Formula  Symmetry  System  Method  Remark  Result
GeSi3  P-4m2  In dopant on a Ge site, alloy with an ordered atomic arrangement  DD-RSH-CAM  this method missed its lab check  highest stable defect charge state 0.00 e; lowest stable defect charge state -1 e
2H-WSe2  -  Ge dopant on a W site  r²SCAN+rVV10 with HSE06 band edges  a lower state may be missing  highest stable defect charge state 1 e
anatase TiO2  -  Au dopant on a Ti site  r²SCAN with HSE06 band edges  a further charge may be stable  highest stable defect charge state 1 e; lowest stable defect charge state -3 e
B4 ZnO  -  Ti dopant on a Zn site  r²SCAN with HSE06 band edges  a further charge may be stable; this method missed its lab check  highest stable defect charge state 2 e; lowest stable defect charge state 0.00 e
Si2ON2  Cmc21  interstitial B  HSE06  a lower state may be missing; this method missed its lab check  highest stable defect charge state 3 e
FeSi-type RuSi  -  Sb dopant on a Si site  r²SCAN with HSE06 band edges  a further charge may be stable; this method missed its lab check  highest stable defect charge state 1 e; lowest stable defect charge state 0.00 e
zinc blende InP  F-43m  interstitial As  DD-RSH-CAM  a lower state may be missing; a further charge may be stable; this method missed its lab check  highest stable defect charge state 3 e
sapphire (Al2O3)  -  Zn dopant on an Al site  HSE06  a lower state may be missing; a further charge may be stable; not checked against measurements  highest stable defect charge state 1 e; lowest stable defect charge state -1 e
alpha-Si3N4  P31c  Be on Si's site, on the 6c site with 4 N neighbours at a mean 1.73 Å  DD-RSH-CAM  a further charge may be stable  highest stable defect charge state 0.00 e; lowest stable defect charge state -2 e
diamond cubic Si  -  substitutional Fe dopant  DD-RSH-CAM  a further charge may be stable; this method missed its lab check  highest stable defect charge state 0.00 e; lowest stable defect charge state -1 e
c-BN  -  interstitial As  HSE06  a lower state may be missing; the guest may have taken a host atom's site; this method missed its lab check  highest stable defect charge state 3 e; lowest stable defect charge state -1 e
α-SnO  P4/nmm  interstitial Mg  r²SCAN+rVV10 with HSE06 band edges  a lower state may be missing; a charge may not be stable; a further charge may be stable; this method missed its lab check  highest stable defect charge state 2 e